DFT results

With optB88-vdW//rev-vdW-DF2, we obtain for Cl transfer from Al(Me-amd)Cl* to the Al/Ir-terminated IrAl(110) surface to give Al(Me-amd)* and Cl* (Me-amd: N,N'-dimethylacetamidinate) (remark: the same calculation in rev-vdW-DF2 missed its lab check) an activation barrier from the adsorbed reactant of 0.54 eV. With rev-vdW-DF2, we obtain for the elementary step SiBr3I* → SiBr3* + I* over the silicon-terminated (021) facet of C49-phase TiSi2 (axis convention a < c < b) a Si-I distance in the transition state (breaking bond) of 2.82 Å, a magnitude of the transition state's imaginary frequency (rigid slab) of 17 cm-1, a net Bader charge on the adsorbate in the transition state of -0.40 e and a zero-point correction to the forward barrier of -0.01 eV. Calculations on dissociative electron capture by gaseous MgBr(OH) to give Mg(OH)⁻ and atomic bromine with ωB97M-V//ωB97X-D3(BJ) (remark: not checked against measurements) yield a thermochemical threshold energy at 0 K of 2.99 eV. With r2SCAN+rVV10, we obtain for the etch step *RuO + *Cl → RuOCl(g) (the Ru is an adatom, and takes Cl from the terrace) on Ru(0001) with its terrace covered by 6.0 Cl per nm² (surface unit cell of 1.01 nm²) (remark: not checked against measurements; a structure isn't fully relaxed; other bonds change too; the open-shell product is less sure; the product is barely a minimum) an overall barrier (largest rise from any state to a later one, desorption included) of 4.25 eV. Calculations on the reaction Si-O + HF → Si-F + H-O of one molecule with one Si-O bond in glassy SiO2 of low density (local geometry of one site selected for a low transition state: Si–O 1.62 Å, Si–O–Si 129°, 4 O nearest neighbours at the attacked Si, 2 Si at the leaving O) with rev-vdW-DF2 on r2SCAN+rVV10 geometries (remark: the same calculation in r2SCAN+rVV10 missed its lab check on reaction energies; the glass is a bond-switching model; the attacked bond doesn't fully break) yield a reaction energy (from the free gas and the empty glass, negative if favourable) of -0.04 eV. Calculations on the aqueous cleavage of the Si-O bond of SiF3-OPO(OH)2 (a cluster model of phosphosilicate glass) by HF (3 further explicit waters, etchant at 1 mol/L, associative path) with LC-ωPBE-D3(BJ)/SMD//B3LYP-D4 (remark: this method missed its lab check) yield a Gibbs energy of the third intermediate relative to the separated reactants (adduct, 25 °C) of -25.1 kJ/mol, a Gibbs energy of the fourth transition state relative to the separated reactants (Si-O breaks and H transfer, 25 °C) of -26.4 kJ/mol and a Gibbs energy of the product complex relative to the separated reactants (25 °C) of -31.8 kJ/mol. Calculations on the recoil ejection of Cl from the surface of initially bare Si(100), with buckled dimers (p(2×2)), then modified (added HCl: 3.4 per nm²) (kick along the outward normal to the Cl atom, which has 1 Cl-Si bond to the surface and is outermost, 1.18 nm² cell at 0 K) with r2SCAN molecular dynamics (remark: not checked against measurements) yield an outward kinetic energy left to the Cl once it has escaped (estimated after a recoil of 5.032 eV) of 0.10 eV and an outward kinetic energy left to the Cl once it has escaped (estimated after a recoil of 6.067 eV) of 1.40 eV. Calculations on bis(ethylcyclopentadienyl)ruthenium adsorbed on a full inhibitor layer of 1-hexyne (bound by BuCCH → C6H9* + ½ H2; 5.6 per nm²), less one molecule per cell, on clean TiN (100) facet (1.78 nm² surface unit cell) with optB88-vdW//r2SCAN+rVV10 (remark: not checked against measurements; its electronic state is in doubt) yield a molecular adsorption energy (negative if bound) of -0.89 eV. Calculations on an In atom (bonded to 6 O; 2.32 Å from the defect) at interstitial H (charge -1; as a hydroxyl; nearest metals In at 2.3 Å, Ga at 2.5 Å, In at 2.5 Å, Ga at 2.8 Å and Zn at 3.0 Å) in a-InGaZnO4 cooled at a rate of 3 × 10¹² K/s with LAK on r2SCAN geometries (remark: such values missed their lab check, which had only other elements; a learned potential made the glass; metals trap two of the electrons, and in HSE06 such forms are almost never as stable as charge +1) yield a quadrupole coupling C_Q of ¹¹⁵In of -159 MHz. With LAK on r2SCAN geometries, we obtain for 4H-SiC (space group P6₃mc) in which Ge replaces 2.78% of the C atoms (1.3×10²¹ cm⁻³) (r2SCAN cell dimensions of the dopant-free crystal, periodic neutral dopants, k site 4-fold coordinated by Si, local point group 3m, spin-orbit effects excluded) (remark: not checked against measurements; another form is close in energy, and other methods may prefer it; the valence band edge is ill-defined) a shift on doping of the lowest level into which the valence band edge splits of -0.237 eV, a spectral weight of the lowest level into which the valence band edge splits of 64 %, a shift on doping of the second-lowest level into which the valence band edge splits of 0.723 eV and a spectral weight of the second-lowest level into which the valence band edge splits of 31 %. Calculations on a shorted MFM stack of IrAl(110)/o-ZrO2(001) (Pca21)/IrAl(110) (8 cation monolayers, single-domain state, abrupt contacts to CsCl-type IrAl strained onto the film, P defined relative to centrosymmetric cubic fluorite) with r2SCAN+rVV10 (remark: not checked against measurements; sensitive to the k-mesh) yield an out-of-plane electric field in the film (negative if it opposes the polarization) of 0.7 MV/cm. With r2SCAN-D4/SMD//B3LYP-D4, we obtain for the aqueous cleavage of the Si-H bond of Si-H on the dimer of a nine-atom cage cut from Si(100) and capped with H (a cluster model of silicon) by F⁻ (3 additional explicit water molecules, 1 M etchant, associative mechanism) (remark: this method missed its lab check; B3LYP-D4 and ωB97M-V disagree, so the saddle may be misplaced; a lower path may exist) a Gibbs energy barrier at 25 °C (largest rise from the reactants or any minimum reached first) of 130.8 kJ/mol and a log10 of the Eyring rate per bond in s⁻¹ (25 °C, 1 mol/L of etchant) of -10.1.